First-principles data

r2SCAN+rVV10 predicts that SrAs2O6 [P-31m] has an adhesion energy per unit area on Ag(001) calculated with r2SCAN+rVV10 of 0.54 J/m2, an interface energy with Ag(001) (r2SCAN+rVV10) of 1.69 J/m2 and a wetting ratio with the silver (001) surface calculated using r2SCAN with the rVV10 van der Waals correction of 0.21.
r2SCAN+rVV10 predicts that Ca3AsI3 [I4_132] has an adhesion energy per unit area on Ag(001) calculated with r2SCAN+rVV10 of 0.69 J/m2, an interface energy with Ag(001) (r2SCAN+rVV10) of 0.98 J/m2 and a wetting ratio with the silver (001) surface calculated using r2SCAN with the rVV10 van der Waals correction of 0.27.